Simulation summary

crystal & space group & system & functional & remark & result \\
\hline
β-Si$_3$N$_4$(0001) surface with 6.0 NH$_2$/nm² and 6.0 NH/nm² & - & reaction N-H* + Ir(acac)3 → N-Ir(acac)2* + Hacac (first ligand exchange), lateral cell area of 1.50 nm² & r2SCAN+rVV10 & not checked against measurements & desorption energy of the gaseous product 0.91 eV \\
amorphous TiO2 with 4.1 OH per nm² & - & reaction O-[C6H11]* + MoO2Cl2 → O-MoOCl2(O[C6H11])* at a full inhibitor layer of 3-hexyne (bound by hexyne + H* → C6H11*; 2.7 per nm²), 1.46 nm² cell & optB88-vdW//r2SCAN+rVV10 & not checked against measurements; one patch of a glass that a learned potential made & reaction energy (from the separated reactants to the adsorbed products) -0.57 eV \\
H adatom on Si-terminated C54-TiSi$_2$(111) with 15.4 preadsorbed Si atoms per nm² & - & lateral cell area: 1.82 nm² & optB88-vdW//rev-vdW-DF2 & the same calculation in rev-vdW-DF2 missed its lab check on clean surfaces; the surface itself rearranges; the layer rearranges into a lower form than its reference; the layer is metastable & formation energy (against H2(g)) -0.73 eV \\
overall reaction MoCl$_4$(g) + 4 SiH$_4$(g) = MoSi$_2$(s) + 2 SiCl$_2$(g) + 8 H$_2$(g) & - & - & optB88-vdW//rev-vdW-DF2 & this method missed its lab check, putting depositions too far uphill & electronic reaction energy -1.08 eV; reaction free energy with each gas at 1 bar (200 °C) -4.00 eV; reaction free energy with each gas at 1 bar (300 °C) -4.54 eV; reaction free energy with each gas at 1 bar (400 °C) -5.10 eV \\
V–As pair (neutral atoms, isolated) & - & lowest-energy electronic solution found, vs. two non-interacting atoms & scalar-relativistic MP2 & not checked against measurements & interaction energy (2 Å apart) -1.105 eV \\
Si & - & $\mathrm{V_{Si}}$-$\mathrm{Te_{Si}}$, charge -1, spin 1/2, about Cs symmetry, nucleus: Si with 4 Si at 2.36 Å, 4.0 Å from the atom with the most spin, mean of 2 alike & DD-PBE0 on HSE06 geometries & - & net spin on the atom (in its Voronoi cell) 0.014 electrons \\
clean RuAl(110) surface & - & N atom (in C8H24N4Ta; bonded to 2 C and Ta; N-C 1.45 Å, N-Ta 2.04 Å) of reacted Ta(NMe2)5 (split into C8H24N4Ta (on Al and Ru), C2H5N (on Al and Ru) and H (on Ru)), coverage 1.00 × 10¹⁴ cm⁻² & RPBE ΔSCF on r2SCAN+rVV10 geometries & not checked against measurements; other products may be lower; the hole is probably overscreened in this small cell; a charge-transfer final state, so the main line may lie higher & core-level N 1s binding-energy shift (relative to N bonded to 2 C and Ta in gaseous Ta(NMe2)5, the mean over its unlike such atoms, after adding the adsorbate-free surface's work function) 0.08 eV \\
film of HfO$_2$ on nitrided-SiO$_2$/Si(001) & - & Si dangling bond (backed by two Si and one O) (charge 0; spin moment 1 μB; 0.4 Å into the Si from the Si/SiO2 interface at the channel's upper face; nearest its centre are Si at 0.0 Å, O at 1.7 Å and Si at 2.3 Å) in a stack & PBEsol on HSE06 geometries & atoms' shifts narrowly missed their lab check; one small model of the interface & initial-state Si 2p binding-energy shift caused by the defect (mean over 2 atoms 4.1 Å from the defect's centre) 0.01 eV; initial-state O 1s binding-energy shift caused by the defect (mean over 2 atoms 4.1 Å from the defect's centre) 0.01 eV \\
cubic CTi & #225 & Pt impurity, chemical potentials bounded by the elemental phases or spontaneous vacancy formation, competing compounds not considered & PBEsol on r2SCAN geometries & not checked against measurements & equilibrium activation energy of diffusion as an interstitial, from its most stable site (Ti-rich) 6.68 eV; equilibrium activation energy of diffusion as an interstitial, from its most stable site (C-rich) 7.35 eV \\
zb-Al$_{0.67}$Sc$_{0.33}$N:In with In on 2.08% of cation sites & - & zero external stress, random alloy modelled by one Al$_{31}$Sc$_{16}$InN$_{48}$ SQS & r2SCAN+rVV10 & not checked against measurements & energy relative to the wurtzite phase 99.9 meV per formula unit \\
CH$_3$C(O)CHC(CH$_2$)O adsorbed on I-precovered Rh(111) with 2.5 I atoms per nm² & - & lateral cell area: 1.57 nm² & optB88-vdW//rev-vdW-DF2 & the same calculation in rev-vdW-DF2 missed its lab check on clean surfaces & formation energy (against CH4(g), H2O(g) and H2(g)) 4.21 eV \\
tricarbonyl(2,3-dimethylbutadiene)ruthenium adsorbed on amorphous HfO2 with 6.7 OH per nm² & - & undissociated, 0.84 molecules/nm² & HSE06-D3//r2SCAN+rVV10 & not checked against measurements; one small patch, and a learned potential made the glass & adsorption energy (negative if bound) -1.31 eV \\
Al(CH$_3$)$_3$ adsorbed on the Cu (111) facet & - & - & rev-vdW-DF2 & this method missed its lab check on binding energies & harmonic free energy of adsorption at 10 Pa (200 °C) 0.44 eV; harmonic free energy of adsorption at 10 Pa (300 °C) 0.68 eV; harmonic free energy of adsorption at 10 Pa (400 °C) 0.93 eV \\
free-standing (110) film of 12 cation layers cut from zinc blende (F-43m) AlN & - & clean slab, indexed to a 4.4 × 4.4 × 4.4 Å bulk cell & HSE06 on r2SCAN+rVV10 geometries & not checked against measurements; the k-mesh can miss a band edge & ionisation energy (mean of both faces) 6.38 eV; electron affinity (mean of both faces) 2.33 eV; calculated band gap (counting any surface states) 4.05 eV \\
cubic BAs & F-43m & Sn on B's site & HSE06 + a hydrogenic model with r2SCAN's band mass & this method missed its lab check & transition level above valence band (+1/0) 1.78 eV; transition level below conduction band (+1/0) 0.05 eV \\
non-crystalline SiO$_2$ with 4.1 surface OH groups per square nanometer & - & reaction AlMe2(OiPr) → AlC4H10O* + CH3* (AlMe2(OiPr) = isopropoxodimethylaluminium), slab cell with a surface area of 1.45 nm² & rev-vdW-DF2//r2SCAN+rVV10 & not checked against measurements; one patch of a glass that a learned potential made; the slab has a lower form & reaction energy (from the separated reactants to the adsorbed products) -2.00 eV \\
gaseous InCl2(StBu) & - & name: (tert-butanethiolato)dichloroindium & ωB97X-D3(BJ) & - & zero-point energy 3.457 eV \\
amorphous 1:3:2 indium-gallium-zinc oxide & - & Ga atom (neighbours O at 1.86, 1.86 and 1.87 Å; H at 1.60 Å; nearest metal Zn at 2.84 Å; 1.6 Å from the defect) at an O vacancy holding two H (charge +1; as one H on metal and a hydroxyl; the missing O was bonded to 2 Ga and 2 Zn; nearest metals Zn at 1.7 Å, Ga at 1.9 Å, Ga at 2.3 Å, Zn at 2.5 Å and Ga at 3.4 Å) & LAK on r2SCAN geometries & not checked against measurements; a learned potential made the glass; it may ionize in a larger cell; the isotropic part lacks core polarization; this form is never the stable one in HSE06 & isotropic ⁶⁹Ga hyperfine coupling 492 MHz; principal ⁶⁹Ga hyperfine value (smallest in size) 474 MHz; principal ⁶⁹Ga hyperfine value (middle in size) 475 MHz; principal ⁶⁹Ga hyperfine value (largest in size) 526 MHz \\
interstitial H in amorphous In-Ga-Zn oxide (In:Ga:Zn = 2:1:1) & - & charge +1, as a hydroxyl whose O is bonded to Zn at 1.98 Å, In at 2.06 Å, with the next O 1.73 Å from H & r²SCAN & a learned potential made the glass; this method's wavenumbers just missed their lab check & harmonic O-H stretch wavenumber 3277 cm-1; O-H bond length 0.985 Å; Bader charge of H 0.60 e \\
gaseous InH2(NH3) & - & name: amminedihydridoindium & ωB97M-V//ωB97X-D3(BJ) & - & In 5p share of the orbital emptied by vertical ionization 55 %; In 5s share of the orbital emptied by vertical ionization 21 %; H 1s share of the orbital emptied by vertical ionization 16 %; share of the orbital emptied by vertical ionization that lies outside the free atoms' occupied shells 7 %; root-mean-square radius of the orbital emptied by vertical ionization 1.9 Å \\
amorphous InGaZnO4 & - & Ga atom (bonded to 4 O; 3.97 Å from the defect) at an O vacancy (charge +2; the missing O was bonded to 3 In and 1 Ga; nearest metals Ga at 2.2 Å, In at 2.2 Å, In at 2.3 Å, In at 2.6 Å and Ga at 3.4 Å) & r²SCAN & such values missed their lab check; a learned potential made the glass & quadrupole coupling C_Q of ⁷¹Ga 18.2 MHz; field-gradient asymmetry η 0.63 \\
ferroelectric LiO$_3$Ta & #161 & $\mathrm{Zn_{Ta}}$ center & r2SCAN with HSE06 band edges + a polaron self-interaction correction & - & zero phonon line (electron capture at charge -2) 3.76 eV; relaxation energy (electron capture at charge -2) 1.43 eV; mean phonon energy (electron capture at charge -2) 56 meV; lower bound on the Huang Rhys factor (electron capture at charge -2) 25.5; classical barrier to nonradiative capture (electron capture at charge -2) 0.94 eV; emission width at 300 K (electron capture at charge -2) 0.75 eV \\
cubic Mo & #229 & randomly distributed N interstitials, N$_{defects}$/N$_{sites}$ = 6.0/100, static ions, directional average & r2SCAN + Kubo-Greenwood on PBEsol geometries & not checked against measurements & residual resistivity 35.9 μΩ cm; residual resistivity per defect concentration 6.0 μΩ cm per % of sites \\
the gas-phase dissociation SnMe2(CF3) → SnMe(CF3) + CH3 & - & - & r2SCAN-D4//ωB97X-D3(BJ) & not checked against measurements & bond dissociation energy at 0 K 1.56 eV \\
rhombohedral BaO$_3$Ti & - & $\mathrm{Cr_{i}}$ center & HSE06 & this charge state isn't settled & distance from the Cr atom to its nearest neighbour, O (charge +6) 1.59 Å; distance from the Cr atom to its nearest neighbour, O (charge +5) 1.58 Å; distance from the Cr atom to its nearest neighbour, O (charge +3) 1.86 Å; distance from the Cr atom to its nearest neighbour, O (charge +2) 1.95 Å \\
an isolated pair of neutral Y and Cd atoms & - & lowest electronic state found, relative to the separate atoms & scalar-relativistic LDA & not checked against measurements & interaction energy (2.2 Å apart) 1.676 eV; interaction energy (2.4 Å apart) 0.487 eV; interaction energy (2.6 Å apart) -0.102 eV; interaction energy (2.8 Å apart) -0.423 eV; interaction energy (3 Å apart) -0.533 eV \\
disordered RuO$_2$/Ru(0001) with 3.8 OH nm⁻², a stand-in for ruthenium's native oxide & - & tricarbonyl(trimethylenemethane)ruthenium adsorbed on a full inhibitor layer of bis(dimethylamino)dimethylsilane (bound by SiMe2(NMe2)2 + H* → SiC4H12N* + C2H7N; 1.9 per nm²), slab cell with a surface area of 1.57 nm² & transition-state theory on r2SCAN+rVV10 & not checked against measurements; one patch of a glass that a learned potential made; with estimated vibrations & Arrhenius activation energy of molecular desorption (250 °C) 0.55 eV; log10 of the prefactor of molecular desorption in s⁻¹ (250 °C) 17.6; log10 of the rate constant of molecular desorption in s⁻¹ (150 °C) 11.0; log10 of the rate constant of molecular desorption in s⁻¹ (250 °C) 12.3; log10 of the rate constant of molecular desorption in s⁻¹ (350 °C) 13.1 \\
cubic V & #229 & $\mathrm{C_{i}}$ center, p(CH$_4$) = p(H$_2$) = 1 bar, assuming no compound formation & r²SCAN & this method missed its lab check on heats of solution; run without spin, though r2SCAN would give the crystal moments; beyond the dilute limit, so only a formal value & log10 of the solubility in C atoms per host atom (100 °C) 9.6; log10 of the solubility in C atoms per host atom (400 °C) 7.8; log10 of the solubility in C atoms per host atom (800 °C) 7.2 \\
the aqueous cleavage of the Si-O bond of Si(OH)3-OSiH3 (a cluster model of SiO2) by water & - & 1 further explicit water, in pure water, associative path & DLPNO-CCSD(T)/CBS//B3LYP-D4 plus ωB97M-V/SMD solvation & this method missed its lab check & Gibbs energy of the reactant complex relative to the separated reactants (25 °C) 16.7 kJ/mol; Gibbs energy of the first transition state relative to the separated reactants (Si-O forms, 25 °C) 104.4 kJ/mol; Gibbs energy of the intermediate relative to the separated reactants (adduct, 25 °C) 96.5 kJ/mol; Gibbs energy of the second transition state relative to the separated reactants (Si-O breaks and 2 H transfers, 25 °C) 121.7 kJ/mol; Gibbs energy of the product complex relative to the separated reactants (25 °C) 33.5 kJ/mol \\
AsGa & - & $\mathrm{Ir_{Ga}}$ center & HSE06 & unreliable, as a larger cell changes the relaxation energy greatly & mean phonon energy (electron capture at charge +1) 19 meV \\
the gas-phase reaction WCp2H2 + HF → WCpH2F + CpH & - & - & transition-state theory on ωB97M(2)//PBE0-D3(BJ) & not checked against measurements; the barrier from the reactants' complex may be much higher & log10 of the rate per molecule in s⁻¹ under 100 Pa of the co-reactant (200 °C) -14.4; log10 of the rate per molecule in s⁻¹ under 100 Pa of the co-reactant (300 °C) -11.3; log10 of the rate per molecule in s⁻¹ under 100 Pa of the co-reactant (400 °C) -9.2 \\
gas-phase reaction Ir(acac)(cod) → Ir(CH3)(cod) + CH3C(O)CHCO & - & acac: acetylacetonate, cod: 1,5-cyclooctadiene & ωB97M-V//PBE0-D3(BJ) & this method missed its lab check on main-group barriers; the saddle lies below the separated products; a bond opens before this saddle, over an unknown barrier & activation enthalpy at 298 K (one step) 180.7 kJ/mol \\